DFT results

KTi2O4 (Pmmn), (010) slab by PET-MAD => ΔE_ads of undissociated H2 (relaxed and computed with an ML potential) -0.13 eV
Mo2AuN (R-3m), (0001) slab by PET-MAD => ΔE_ads of undissociated H2 (relaxed and computed with an ML potential) -0.29 eV